First-principles data

At the r2SCAN+rVV10//rev-vdW-DF2 level, CH3I adsorbed on Al/Cu-terminated η2-CuAl(001) (axes b < c < a) (remark: the same calculation in rev-vdW-DF2 missed its lab check) shows an adsorption energy (negative values indicate binding) of -0.62 eV and a formation energy w.r.t. CH$_4$(g) + HI(g) + H$_2$(g) of 0.11 eV. At the optB88-vdW//rev-vdW-DF2 level, the reaction Ni(dmap)2* → Ni(dmap)* + dmap* on Al/Ni-terminated NiAl(110) precovered with 1.2 dmap per nm² (1.64 nm² cell, dmap: 1-dimethylamino-2-propoxide) (remark: the same calculation in rev-vdW-DF2 missed its lab check on clean surfaces' barriers; the layer has a lower arrangement that the search missed; the search may have missed a lower arrangement of the layer; the clean surface was searched harder than the layer; DFT didn't follow the whole path; the clean surface's value is doubtful; it binds differently on the clean surface) shows an E$_{TS}$(covered) − E$_{TS}$(clean), both relative to the gas phase of -0.32 eV.